{"formula": "Hf-Ir-Al compound HfIrAl2", "sg": "Cmcm, No. 63", "xc": "r²SCAN", "⟨V_Bader⟩(Hf) [Å³]": 14.8, "⟨V_Bader⟩(Ir) [Å³]": 33.4, "⟨V_Bader⟩(Al) [Å³]": 9.4}
{"formula": "thallium plutonium titanium sulfide (Tl4Pu3TiS8)", "sg": "R-3m, No. 166", "xc": "r2SCAN+rVV10", "⟨V_Bader⟩(Tl) [Å³]": 29.4, "⟨V_Bader⟩(Pu) [Å³]": 20.2, "⟨V_Bader⟩(Ti) [Å³]": 10.7, "⟨V_Bader⟩(S) [Å³]": 27.2}
{"formula": "Cs2Pb2Ti2O7", "sg": "P-3m1", "xc": "r²SCAN", "⟨V_Bader⟩(Cs) [Å³]": 34.2, "⟨V_Bader⟩(Pb) [Å³]": 31.2, "⟨V_Bader⟩(Ti) [Å³]": 8.7, "⟨V_Bader⟩(O) [Å³]": 18.4}
{"formula": "calcium lanthanum nitride (CaLa2N2)", "sg": "Immm, No. 71", "xc": "r²SCAN", "⟨V_Bader⟩(Ca) [Å³]": 15.9, "⟨V_Bader⟩(La) [Å³]": 26.0, "⟨V_Bader⟩(N) [Å³]": 18.6}
{"formula": "Zr6CuAu", "sg": "Pm-3", "xc": "r²SCAN", "⟨V_Bader⟩(Zr) [Å³]": 18.6, "⟨V_Bader⟩(Cu) [Å³]": 23.3, "⟨V_Bader⟩(Au) [Å³]": 29.3}
{"formula": "Ca-Ga-Bi compound CaGaBi2", "sg": "P4/mmm, No. 123", "xc": "r2SCAN+rVV10", "⟨V_Bader⟩(Ca) [Å³]": 14.8, "⟨V_Bader⟩(Ga) [Å³]": 24.7, "⟨V_Bader⟩(Bi) [Å³]": 34.8}
{"formula": "Y-Pd-Au compound YPd5Au2", "sg": "Pbam, No. 55", "xc": "r²SCAN", "⟨V_Bader⟩(Y) [Å³]": 12.8, "⟨V_Bader⟩(Pd) [Å³]": 16.5, "⟨V_Bader⟩(Au) [Å³]": 19.0}
{"formula": "Li5TaO5", "sg": "C2/m", "xc": "r²SCAN", "⟨V_Bader⟩(Li) [Å³]": 3.1, "⟨V_Bader⟩(Ta) [Å³]": 8.8, "⟨V_Bader⟩(O) [Å³]": 16.3}
{"formula": "Sr-Rh-Zn-Ga compound Sr2Rh3ZnGa4", "sg": "P-4m2, No. 115", "xc": "r²SCAN", "⟨V_Bader⟩(Sr) [Å³]": 18.0, "⟨V_Bader⟩(Rh) [Å³]": 23.6, "⟨V_Bader⟩(Zn) [Å³]": 17.1, "⟨V_Bader⟩(Ga) [Å³]": 17.2}
{"formula": "europium nickel germanide (EuNiGe3)", "sg": "I4mm, No. 107", "xc": "r²SCAN", "⟨V_Bader⟩(Eu) [Å³]": 18.9, "⟨V_Bader⟩(Ni) [Å³]": 14.7, "⟨V_Bader⟩(Ge) [Å³]": 19.4}
{"formula": "SrPt2GaSi", "sg": "P4/nmm", "xc": "r²SCAN", "⟨V_Bader⟩(Sr) [Å³]": 17.0, "⟨V_Bader⟩(Pt) [Å³]": 25.0, "⟨V_Bader⟩(Ga) [Å³]": 15.2, "⟨V_Bader⟩(Si) [Å³]": 12.7}
{"formula": "ThMn12-type Fe12Zr", "xc": "r²SCAN", "⟨V_Bader⟩(Zr) [Å³]": 14.2, "⟨V_Bader⟩(Fe) [Å³]": 12.7}
{"formula": "AgGa4S7", "sg": "Pmn21", "xc": "r2SCAN+rVV10", "⟨V_Bader⟩(Ag) [Å³]": 26.4, "⟨V_Bader⟩(Ga) [Å³]": 12.5, "⟨V_Bader⟩(S) [Å³]": 28.5}
{"formula": "barium lanthanum manganese selenide (Ba2LaMnSe5)", "sg": "Cmc21, No. 36", "xc": "r2SCAN+rVV10", "⟨V_Bader⟩(Ba) [Å³]": 27.0, "⟨V_Bader⟩(La) [Å³]": 22.2, "⟨V_Bader⟩(Mn) [Å³]": 13.9, "⟨V_Bader⟩(Se) [Å³]": 36.2}
{"formula": "Pd8GeSb2", "sg": "Immm, No. 71", "xc": "r²SCAN", "⟨V_Bader⟩(Pd) [Å³]": 16.7, "⟨V_Bader⟩(Ge) [Å³]": 13.5, "⟨V_Bader⟩(Sb) [Å³]": 17.3}
{"formula": "Mg-Fe-Pd-Ga compound MgFePd4Ga2", "sg": "P4/mmm, No. 123", "xc": "r²SCAN", "⟨V_Bader⟩(Mg) [Å³]": 5.2, "⟨V_Bader⟩(Fe) [Å³]": 10.8, "⟨V_Bader⟩(Pd) [Å³]": 18.5, "⟨V_Bader⟩(Ga) [Å³]": 13.1}